First-principles data

## Ge₂SnS₂Te (P3m1)
TASK results
calculated band gap: 0.70 eV

## SbSeBr (P63mc)
GW (G₀W₀@LDA) results
calculated band gap: 1.32 eV
measured: SbSeBr (SbSI type, Pnma): band gap 1.84 eV

## AgNCO (R3m), on the lattice of NaNCO
vdW-DF-cx results
calculated band gap: 1.81 eV

## USn (R-3m), uniaxial [0001] strain of +0.8%
WC results
calculated band gap: 0.00 eV

## In2CuSb (Amm2)
OFR2 results
calculated band gap: 0.00 eV

## FeCoAl₂ (P4/mmm)
SCAN+rVV10 results
calculated band gap: 0.00 eV

## NbPt₂ (Fd-3m)
revTPSS results
calculated band gap: 0.00 eV

## rock-salt cadmium sulphide (Fm-3m), -4.5% isotropic strain within the (110) plane
HSE06 results
calculated band gap: 0.78 eV
measured: unstrained CdS (greenockite, P63mc): band gap 2.4 eV